## polar orthorhombic (Pca21) Hf0.5Zr0.5O2 with Mg on 6.25% of the cation sites and Ta on 12.5% of the cation sites, unstressed, one Hf13Zr13Ta4Mg2O64 SQS, +P to −P along the lowest unconstrained path located, 32 f.u. switched
HSE06 on r2SCAN+rVV10 geometries results
remark: not checked against measurements
switching barrier: 38.2 meV per formula unit

## MgO (Fm-3m), Tc on Mg's site, charge +1, spin 1, about D4h symmetry, nucleus: O with 1 Tc at 2.12 Å and 5 Mg at 2.12 Å, 2.12 Å from the atom with the most spin, mean of 4 alike
DD-PBE0 on HSE06 geometries results
isotropic ¹⁷O hyperfine coupling a: -0.19 MHz
axial ¹⁷O hyperfine coupling b (A∥ = a + 2b): -3.07 MHz
quadrupole coupling eQVzz/h of ¹⁷O: -2.84 MHz
net spin on the atom (in its Voronoi cell): 0.032 electrons

## zinc-blende GaP (F-43m), Pd on Ga's site, charge 0, spin 3/2, about Td symmetry
PBEsol on HSE06 geometries results
remark: the ground state is unsure
net spin on all the Ga atoms: 0.41 electrons
net spin on all the P atoms: 1.82 electrons
net spin on all the Pd atoms: 0.78 electrons

## monoclinic HfO2 (P2_1/c), C at the O position complexed with La at the Hf position, charge 0, spin 1/2, on the O site with 4 Hf at a mean 2.20 Å, about C1 symmetry, nucleus: Hf with 6 O at 2.00 to 2.35 Å and 1 C at 2.13 Å, 2.13 Å from the atom with the most spin
HSE06 results
net spin on the atom (in its Voronoi cell): 0.005 electrons
net d spin on the atom (in its PAW sphere): 0.003 electrons

## Au (Fm-3m), Pt on Au's site at the 1/2⟨110⟩ 60° dislocation, Burgers vector 1/2⟨110⟩, line along ⟨110⟩, glide plane (111), one defect per 8.7 Å of line
PBEsol results
distance from Pt to its nearest atom (in the bulk): 2.86 Å
Löwdin charge of Pt (in the bulk): -0.12 e

## Al2MgO4 (Fd-3m), (111) cleavage, spinel structure, cut between atomic planes 0.58 Å apart, Mg outermost on one side and Al on the other
r2SCAN results
rigid separation energy (at a rigid opening of 1.4 Å): 5.521 J/m²
rigid separation energy (at a rigid opening of 1.9 Å): 6.427 J/m²
rigid separation energy (at a rigid opening of 2.6 Å): 6.806 J/m²
rigid separation energy (at a rigid opening of 3.6 Å): 6.953 J/m²

## O6Pb2TiZr (R3m), Cr at the Pb position, site 3a, first shell 9 × O at 2.77 Å on average, μ_i = μ_i(elemental)
HSE06 results
remark: a lower state may be missing; a hybrid suits this metal reservoir poorly; not checked against measurements
formation energy with Fermi level at valence band top (charge -2): 5.86 eV

## polar orthorhombic (Pca21) Hf0.5Zr0.5O2 with La on 3.12% of the cation sites and H on 1.56% of the anion sites, stress-free, one quasi-random Zr16Hf15LaO63H cell, lowest unconstrained path found for polarization reversal in 32 formula units
r2SCAN+rVV10 results
volume per cation site (at the transition state): 33.55 Å³
computed band gap (at the transition state): 4.45 eV

## (0001)-oriented β-Si3N4 with 6.0 NH2 and 6.0 NH surface species per nm², band of the antisymmetric N-H stretch of weakly hydrogen-bonded NH2 bonded to Si (one mode per cell) at the reacting site after the step N-H* + Si(nPr)(OMe)3 → N-Si(nPr)(OMe)2* + MeOH, in-plane cell area of 1.5 nm²
r2SCAN+rVV10 results
remark: such values missed their lab check in r2SCAN+rVV10; the product may have lower forms
harmonic wavenumber: 3594 cm-1
harmonic wavenumber with D in place of H: 2650 cm-1

## α-cristobalite SiO2(101) with 4.9 single silanols per nm², band of the O-H stretch of hydrogen-bonded OH bonded to Si (one mode per cell) at the reacting site after the step O-Ru(C5H5)* + H2O → O-Ru(OH)* + CpH (earlier: RuCp2 binds at O-H and loses Cp as CpH), 1.6 nm² cell
PBEsol results
remark: the product may have lower forms
mean length of the stretching bonds: 1.001 Å

## the gas-phase ligand exchange WOF4 + AlI3 → WOF3I + AlFI2
ωB97X-D3(BJ) results
W-F distance (reacting bond in the first reactant): 1.85 Å
W-F Mayer bond order (reacting bond in the first reactant): 1.02
Hirshfeld charge on the W in the first reactant: 1.01 e
Al-I distance (reacting bond in the second reactant): 2.43 Å
Al-I Mayer bond order (reacting bond in the second reactant): 1.29
Hirshfeld charge on the Al in the second reactant: 0.35 e

## gas-phase dissociative electron attachment e⁻ + PtHMe(cod) → PtH(cod) + CH3⁻, cod: 1,5-cyclooctadiene
r2SCAN-D4//ωB97X-D3(BJ) results
remark: not checked against measurements
thermochemical threshold energy at 0 K: 3.03 eV